With LDA, we obtain for rhombohedral AgGePS [R3m] a N(E) within ~0.4 eV of EF of 0.137 states/eV per atom.
Calculations on a neutral Cu vacancy defect (next to 8 Pt and 4 Ru) in tetragonal RuPt4Cu2Al [P4/mmm] (supercell of 32 atoms) with r2SCAN+D3(BJ) yield a N(E) within ~0.4 eV of EF of 0.853 states/eV per atom.
Calculations on a Ni dopant on a Hf site in AlB2-type hafnium diboride (site fraction 1/8) with HISS yield a N(E) within ~0.4 eV of EF of 0.131 states/eV per atom.
Calculations on a Bi dopant on a Ge site (4-fold site) in orthorhombic Y2Pd4GaGe3 [C222] (site fraction 1/9) with r2SCAN+rVV10 yield a N(E) within ~0.4 eV of EF of 0.482 states/eV per atom.